Q: What does binary-encounter-Bethe (BEB) theory on G0W0 levels//ωB97X-D3(BJ) give for gaseous SiF3(NMe2) (name: (dimethylamino)trifluorosilane) (remark: not checked against measurements)?
A: The electron-impact TICS at 10 eV is 0.0155 Å², the electron-impact TICS at 12 eV is 0.243 Å², the electron-impact TICS at 15 eV is 0.718 Å², the electron-impact TICS at 20 eV is 2.92 Å², the electron-impact TICS at 30 eV is 7.25 Å² and the electron-impact TICS at 50 eV is 11.5 Å².

Task: estimate the PBEsol on r²SCAN geometries result for gold diffusing by the vacancy mechanism in C2SiTi3 (P63/mmc, No. 194) (on the Si sublattice, in a pair with one Si vacancy) (remark: the same calculation in r2SCAN missed its lab check).
Answer: extrinsic diffusion activation energy (fixed vacancy concentration) 0.66 eV